Computed values

SnGeSi₄ (space group Cm) ([100] axis strained by +2.4%, remaining dimensions unchanged) was studied in GGA-PBE, where its mean density of states in a window of roughly ±0.4 eV centred on EF equals 0.046 states/eV per atom.
Pb₃Si₅Ge₈ (space group Pmm2) was studied in GGA-PBE, where its theoretical density equals 5.408 g/cc, its average nearest-neighbor distance equals 2.514 Å, its cell length a equals 4.129 Å, its b-axis length equals 8.336 Å, its c equals 11.98 Å and its mean Pb-site bond distance (CN = 4) equals 2.709 Å.
Al₈P₇Sb (space group Cm) was studied in GFN1-xTB (tight binding) (remark: without LO-TO splitting), where its ω_max(Γ) equals 434 1/cm.
Within GGA-PBEsol, AlZr₂NbO₈ (space group I4̄) ([001] axis strained by -3%, remaining dimensions unchanged) is found to have an energy relative to the unstrained structure of 11.32 meV atom⁻¹ and an applied uniaxial stress (σ > 0 for tension) of -11.37 GPa.
Within PET-MAD-S 1.6+D3(BJ) (machine-learned potential), Ge4S7Se (space group P3m1) is found to have a formation enthalpy of -0.35 eV/atom.
Within GGA-PBE, HfVAsP (space group Imm2) is found to have a net magnetization of 0.17 Bohr magnetons per atom.
In₃Sb₃SeTe₈ (space group Cm) was studied in PBE+D3(BJ), where its volume equals 30.3 A^3/atom.
ScYGa2N4 (space group R3m) was studied in optB88-vdW, where its harmonic mean of the directional hole effective masses equals 0.490 m_e.